First-principles data

HSE06 on r²SCAN geometries predicts that an O atom (bonded to 2 In and 1 Ga at 1.79 to 2.14 Å) in amorphous In-Ga-Zn oxide (In:Ga:Zn = 4:1:1) (defect-free, quenched sample 6) (remark: such values missed their lab check; a learned potential made the glass) has a NQCC C_Q for ¹⁷O of 5.51 MHz.
LDA gives aluminum-doped HfO2, antipolar orthorhombic phase (Pbca), 12.5% of cation sites doped, 3.12% of oxygen sites vacant as compensation (Hf28Al4O62 SQS supercell, one configuration, matched to the polar phase's (111) plane at -2% biaxial strain, own lowest-energy orientation) (remark: not checked against measurements) a computed band gap (counting any defect levels) of 3.89 eV.
harmonic transition-state theory on rev-vdW-DF2 predicts that splitting of chemisorbed AlClI into adsorbed AlCl and an iodine adatom on Al-terminated NiAl(100) (remark: this method missed its lab check on barriers; the saddle is mainly another motion than the bond's breaking) has a log10 of the forward rate constant in s⁻¹ at 200 °C of 12.1, a log10 of the forward rate constant in s⁻¹ at 300 °C of 12.1, a log10 of the forward rate constant in s⁻¹ at 400 °C of 12.2 and a 300 °C reverse rate constant per site at unit coverages, log10(k/s⁻¹) of 6.4.
r²SCAN+rVV10 predicts that InMe3 adsorbed on bare α-Al2O3(1-102) (coverage 0.82 per nm², intact) (remark: not checked against measurements) has an E_slab+ads − E_slab − E_ads,free of -1.84 eV.
TASK on r²SCAN geometries predicts that iodine-doped In2O3 (Ia-3) containing 9.5×10²⁰ cm⁻³ of substitutional I_O (2.08% of that sublattice) (neutral dopants arranged periodically, fixed undoped r2SCAN cell, without spin-orbit interaction) (remark: not checked against measurements) has a number of free electrons per dopant atom of 1.
ωB97X-D3(BJ) predicts that gaseous Ni(CH3CH2O)Cp has an electric dipole magnitude of 1.29 D.
harmonic transition-state theory on r²SCAN+rVV10//rev-vdW-DF2 gives CH2OH(a) → HCHO(a) + H(a) on Ti5Si3(0001)-Si/Ti (remark: the same calculation in rev-vdW-DF2 missed its lab check on barriers; run without spin, with rev-vdW-DF2's change with spin added; the program warned about an electronic state) a log10 of the forward rate constant in s⁻¹ at 200 °C of 7.7, a log10 of the forward rate constant in s⁻¹ at 300 °C of 8.6, a log10 of the forward rate constant in s⁻¹ at 400 °C of 9.3 and a 300 °C reverse rate constant per site at unit coverages, log10(k/s⁻¹) of -8.9.
r²SCAN gives an O atom (bonded to 3 Ga; 3.22 Å from the defect) at an O vacancy holding one H (charge +1; as H on metal; the missing O was bonded to 3 Ga; nearest metals Ga at 1.8 Å, Ga at 2.0 Å, Ga at 2.1 Å, Ga at 3.1 Å and Ga at 3.6 Å) in amorphous oxide of In and Ga in the atomic ratio 1:5 (remark: not checked against measurements; a learned potential made the glass; without the cell's charged background, about 0.2 eV higher per unit of positive charge; with the core hole its sign may differ) an O 1s XPS binding energy shift (initial-state approximation) referenced to the mean of all O sites in the defect-free film of 0.14 eV and a ΔE_B(O 1s, initial state) with respect to the same site in the defect-free cell of -0.08 eV.